First-principles data

With r²SCAN with semicore states, we obtain for an O atom (bonded to 1 In, 1 Ga and 1 Zn at 1.85 to 2.03 Å) in InGaZnO4 (amorphous, low density, 5.24 g/cm³) (defect-free, quenched sample 1) (remark: such values missed their lab check; a learned potential made the glass) a quadrupole coupling C_Q of ¹⁷O of 5.85 MHz.